DFT results

DFT (PBE) gives monoclinic FeCo₂NiB₄ in #6 (at 8 GPa) a largest local spin magnetic moment μ_spin of 0.000 μ_B. PBE+U predicts that orthorhombic MgPtVO₄ in #74 has a largest local spin magnetic moment μ_spin of 1.940 μ_B. PBE+U predicts that orthorhombic LiAgNi₂F₆ in #63 has a largest local spin magnetic moment μ_spin of 1.830 μ_B. r2SCAN meta-GGA predicts that hexagonal Sr₄Ni₃F₁₄ in #189 has a largest local spin magnetic moment μ_spin of 1.760 μ_B. PBE+U gives Cd2MnGeO5 in P4/nmm a largest local spin magnetic moment μ_spin of 4.600 μ_B. PBE+U gives tetragonal TaV₂O₆ in #102 a largest local spin magnetic moment μ_spin of 1.860 μ_B. In the lab, BiFeO3 (perovskite, R3c) shows an ordered moment of 3.7 μB (for Fe, neutron diffraction). DFT-LDA gives BiFeO3 in P4mm a largest local spin magnetic moment μ_spin of 3.865 μ_B. PBE+U predicts that tetragonal SrFe₂F₈ in #97 has a largest local spin magnetic moment μ_spin of 4.410 μ_B. In the lab, CrCl3 (P3212) shows an ordered moment of 2.82 μB (for Cr, 4.2 K). DFT-LDA gives CrCl3 in P3212 a largest local spin magnetic moment μ_spin of 2.716 μ_B. r2SCAN meta-GGA gives monoclinic KAlV₃O₈ in #8 a largest local spin magnetic moment μ_spin of 1.170 μ_B. DFT (PBEsol) gives Mn4Co4CN in P4/mmm a largest local spin magnetic moment μ_spin of 2.190 μ_B. r2SCAN meta-GGA predicts that monoclinic Na₄Cr₃CoO₈ in #10 has a largest local spin magnetic moment μ_spin of 2.870 μ_B. In the lab, unstrained KNiF3 (cubic, Pm-3m) shows an ordered moment of 2.2 μB (for Ni, 4.2 K). HSE06 hybrid DFT gives cubic perovskite KNiF3 in Pm-3m (+3% biaxial strain in the (001) plane, other dimensions held) a largest local spin magnetic moment μ_spin of 1.763 μ_B. DFT (PBE) predicts that rhombohedral Fe₁₃Rh₆Pd₇ in #148 has a largest local spin magnetic moment μ_spin of 3.130 μ_B. DFT (PBEsol) predicts that rhombohedral Sr₃MgCoO₆ in #167 (spins alternating (0001) planes) has a largest local spin magnetic moment μ_spin of 0.725 μ_B and an E − E(FM start) of 60.76 meV per Co atom. PBE+U predicts that monoclinic CaFeReO₆ in #7 has a largest local spin magnetic moment μ_spin of 4.300 μ_B.